Calculated properties

- H1 Na2 Sb1 Sr1 [I4/mcm]: r2SCAN+rVV10 effective mass of electrons 0.43 m_0
- SrSi6N8 [Imm2]: r2SCAN effective mass of electrons 1.41 m_0
- O3 Te1 Tl2 [P3]: r2SCAN effective mass of electrons 0.73 m_0